| formula | theory | result |
|---|---|---|
| threefold-coordinated oxygen vacancy adjacent to Sc in ZrO2 at Δμ(O) = −1 eV | VASP (PBEsol, Makov-Payne) | trap depth of the first electron 0.700 eV; photoionization energy of the first trapped electron 1.59 eV; binding energy 0.801 eV |
| threefold-coordinated oxygen vacancy adjacent to Sn in HfO2 at Δμ(O) = −2 eV | VASP (HSE06 single points, Freysoldt) | trap depth of the first electron 2.33 eV; photoionization energy of the first trapped electron 4.05 eV; binding energy 0.390 eV |
| fourfold vacancy beside Ge in Y2O3 at Δμ(O) = −2 eV | VASP (PBEsol, Makov-Payne) | trap depth of the first electron 2.09 eV; photoionization energy of the first trapped electron 3.65 eV; correlation energy U of the defect center -0.838 eV |